First-principles data

| formula | symmetry | case | functional | remark | substitution energy [eV] |
|---|---|---|---|---|---|
| ordered Sn<sub>0.6</sub>Ge<sub>0.4</sub>Se<sub>2</sub> | P-3m1, #164 | gallium-on-tin substitution (GaSn) (site 2 of 2), 1 out of 9 | DFT (LDA) | doubtful: it includes the strain energy of another functional's geometry | 0.13 |
| Hg<sub>3</sub>Zn<sub>4</sub>Te<sub>7</sub> | Cm, #8 | cadmium-on-zinc substitution (CdZn) (site 4 of 4), 1 out of 12 | vdW-DF2 | doubtful: it includes the strain energy of another functional's geometry | 0.04 |
| LaPtPdIn | P-6m2, #187 | silver-on-platinum substitution (AgPt), 1 out of 8 | BLYP | doubtful: it includes the strain energy of another functional's geometry | 1.23 |
| Ge5Si | P31m | Al substituting for Si, 1 in 6 | r²SCAN+D3(BJ)+SOC | doubtful: it includes the strain energy of another functional's geometry | 0.27 |
| In<sub>8</sub>P<sub>3</sub>As<sub>2</sub>Sb<sub>3</sub> | Cm, #8 | silicon-on-phosphorus substitution (SiP) (site 1 of 3), 1 out of 9 | DFT (LDA) | doubtful: it includes the strain energy of another functional's geometry | 0.98 |
| MgCd<sub>3</sub>SeTe<sub>3</sub> | Amm2, #38 | arsenic-on-selenium substitution (AsSe), 1 out of 4 | DFT-HSE06 | doubtful: it includes the strain energy of another functional's geometry | 2.38 |
| TiMnO<sub>4</sub> | I-4m2, #119 | iron-on-manganese substitution (FeMn), 1 out of 5 | rSCAN | doubtful: it includes the strain energy of another functional's geometry | 2.00 |
| Ge2As2Te5 | P-3m1 | In substituting for Te (next to 3 As), 1 in 20 | r²SCAN+rVV10 | - | -0.09 |